AgCu2NbSe4 (space group P-42m) was studied in r2SCAN+rVV10 and r2SCAN (remark: signs depend on the cell's orientation), where its piezoelectric charge coefficient d14 equals -6.2 pC/N and its piezoelectric charge coefficient d36 equals -5.1 pC/N.